DFT results

According to PBEsol, a (010) slab of monoclinic ordered Hf₀.₅Zr₀.₅O₂ (space group #11) (5.4 Å thick layer) has an EA of 2.33 eV. According to vdW-DF-cx, a (001) slab of monoclinic Co1 Ni1 Pt1 (space group #10) (19.2 Å thick layer) has a net magnetization of 0.97 μ_B/atom.